First-principles data

rhombohedral YAuS2 (R-3m), chromium substitutional on yttrium by r2SCAN+rVV10 with HSE06 band edges => transition level above valence band (0/-1) 2.28 eV, transition level below conduction band (0/-1) 0.48 eV
orthorhombic Ti3B4 (Immm), (101) slab, a half layer of B termination above Ti and B by r2SCAN => work function 4.4 eV
C6H12ClCuNO5 (Cc), (010) surface, ending in H over Cl, O, CuCH2, H, OH, N, O, C, C and C2H2, from the bulk band edges by HSE06 => ionization potential 7.8 eV
euclase (BeAlSiO4(OH)), (001) slab, H termination above a half layer of O, BeO (out of BeSiO2), a half layer of Al, SiO (out of BeSiO2), a half layer of O, O and H, from the bulk band edges by r2SCAN => ionization potential 6.9 eV
SrMg2S3 (P-3m1), S vacancy, site 1b at 0 0 0.5 by DD-RSH-CAM (remark: further charges may be stable) => transition level above valence band (+2/+1) 2.76 eV, transition level below conduction band (+2/+1) 1.43 eV, transition level above valence band (+1/0) 3.12 eV, transition level below conduction band (+1/0) 1.07 eV
Co7Al12 (P-1), (010) surface, ending in half a plane of CoAl2 over CoAl by r2SCAN => surface energy 2.0 J/m²
rock-salt ZrN (Fm-3m), dilute Ga solute by r2SCAN (remark: it replaces Zr; with a chemical potential of -2.72 eV for the replaced atom) => heat of solution from its element 1.76 eV
Li6NBr3 (Ibca), Li vacancy, site 16f at 0.11 0.11 0.46, in the growth that favours it most by r2SCAN with HSE06 band edges => formation energy with Fermi level at valence band top (charge 0) 1.78 eV, formation energy with Fermi level at valence band top (charge -1) 3.49 eV